bare Ru(0001), surface Ru atom (bonded to H and 9 Ru; level with the adsorbate-free surface's top heavy atom; one of 2 alike) beside the adsorbed product of the step Ru(EtCp)2 → C14H17Ru* + H* (Ru(EtCp)2 dissociates at a C-H bond of an ethyl's CH3), coverage 0.99 per nm²
functional: r²SCAN+rVV10
remark: the product may have lower forms
r(Ru-H): 1.87 Å
minimum bond distance r_min(Ru–Ru): 2.56 Å
longest Ru–Ru bond: 2.81 Å